| compound | system | method | remark | result |
|---|---|---|---|---|
| clean Ru(0001) | reaction HfCp(NMe2)3 → Hf(C5H5)(NMe2)2* + NMe2* (HfCp(NMe2)3 = (cyclopentadienyl)tris(dimethylamido)hafnium) at a full inhibitor layer of butanoic acid (bound by nPrCOOH → C4H7O2* + ½ H2; 6.3 per nm²), less one molecule per cell,, 1.57 nm² cell, gas at 10 Pa | transition-state theory on rev-vdW-DF2//r²SCAN+rVV10 | not checked against measurements; from a constrained structure, not a true saddle; the final products' energy is unknown; with estimated vibrations | common logarithm of the net per-site reaction rate in s⁻¹ at 150 °C, competition from other reactions ignored -74.2; common logarithm of the net per-site reaction rate in s⁻¹ at 250 °C, competition from other reactions ignored -61.4; common logarithm of the net per-site reaction rate in s⁻¹ at 350 °C, competition from other reactions ignored -52.6 |
| single N atom adsorbed on Ti(0001) | - | PBEsol | not checked against measurements; the program warned about an electronic state | atomic adsorption energy with respect to the isolated atom (negative means binding) -8.556 eV |